Calculated properties

Within DFT-r2SCAN, perovskite-type Rh<sub>3</sub>NdB is found to have an electronic DOS at the Fermi energy of 0.55 per eV per atom.
Within DFT-r2SCAN, CaC2-type lutetium dicarbide [I4/mmm, tetragonal] is found to have an electronic DOS at the Fermi energy of 0.22 per eV per atom.
Within DFT-r2SCAN, AlGa<sub>2</sub>Ti<sub>2</sub> [P4/m, tetragonal] is found to have an electronic DOS at the Fermi energy of 0.55 per eV per atom.
RuAu<sub>2</sub>Br<sub>6</sub> [C2/c, monoclinic] was studied in r2SCAN+rVV10, where its electronic DOS at the Fermi energy equals 0.24 per eV per atom.
Within DFT-r2SCAN, Al<sub>8</sub>NiSc<sub>2</sub> [P4/mmm, tetragonal] is found to have an electronic DOS at the Fermi energy of 0.28 per eV per atom.
Within DFT-r2SCAN, Zn<sub>2</sub>AgMg [I-4m2, tetragonal] is found to have an electronic DOS at the Fermi energy of 0.22 per eV per atom.
Within DFT-r2SCAN, ZrHf<sub>2</sub>N [Pnna, orthorhombic] is found to have an electronic DOS at the Fermi energy of 0.40 per eV per atom.
LaIrGe2 [Immm] was studied in DFT-r2SCAN, where its electronic DOS at the Fermi energy equals 0.42 per eV per atom.
Within r2SCAN+rVV10, HfPuCl<sub>6</sub> [C2/m, monoclinic] is found to have an electronic DOS at the Fermi energy of 0.20 per eV per atom.
Fe4Ni3 [P6/mmm] was studied in DFT-r2SCAN, where its electronic DOS at the Fermi energy equals 0.48 per eV per atom.
Within DFT-r2SCAN, PdNiCuSe<sub>4</sub> [Imma, orthorhombic] is found to have an electronic DOS at the Fermi energy of 0.42 per eV per atom.
FeTiC [P-62m, hexagonal] was studied in DFT-r2SCAN, where its electronic DOS at the Fermi energy equals 0.44 per eV per atom.
Within DFT-r2SCAN, Zn<sub>4</sub>CuCa<sub>2</sub>Si<sub>3</sub> [P-4m2, tetragonal] is found to have an electronic DOS at the Fermi energy of 0.24 per eV per atom.
Ni21In2P6 [Fm-3m] was studied in DFT-r2SCAN, where its electronic DOS at the Fermi energy equals 0.39 per eV per atom.
Within r2SCAN+rVV10, Hg<sub>4</sub>Te<sub>3</sub>S [P-4m2, tetragonal] is found to have an electronic DOS at the Fermi energy of 0.006 per eV per atom.
Within DFT-r2SCAN, Ag<sub>3</sub>Sr<sub>4</sub>Li [Pmm2, orthorhombic] is found to have an electronic DOS at the Fermi energy of 0.63 per eV per atom.
OsCl<sub>4</sub>F<sub>2</sub> [P-1, triclinic] was studied in r2SCAN+rVV10, where its electronic DOS at the Fermi energy equals 0.35 per eV per atom.
PdGeTe<sub>4</sub> [Cmc2<sub>1</sub>, orthorhombic] was studied in r2SCAN+rVV10, where its electronic DOS at the Fermi energy equals 0.33 per eV per atom.
CuPd<sub>3</sub>Am<sub>4</sub> [Pmm2, orthorhombic] was studied in DFT-r2SCAN, where its electronic DOS at the Fermi energy equals 0.58 per eV per atom.
Cu<sub>4</sub>Y<sub>3</sub>As<sub>4</sub>O<sub>2</sub> [I4/mmm, tetragonal] was studied in DFT-r2SCAN, where its electronic DOS at the Fermi energy equals 0.23 per eV per atom.
Within DFT-r2SCAN, Al<sub>4</sub>PtLaGe<sub>2</sub> [R-3m, rhombohedral] is found to have an electronic DOS at the Fermi energy of 0.18 per eV per atom.
Within DFT-r2SCAN, Ni8Rh6Zn [P-1] is found to have an electronic DOS at the Fermi energy of 0.97 per eV per atom.
CoPd2Pt8 [C2/m] was studied in DFT-r2SCAN, where its electronic DOS at the Fermi energy equals 1.22 per eV per atom.
Al<sub>2</sub>Ir<sub>6</sub>B [Fm-3m, cubic] was studied in DFT-r2SCAN, where its electronic DOS at the Fermi energy equals 0.45 per eV per atom.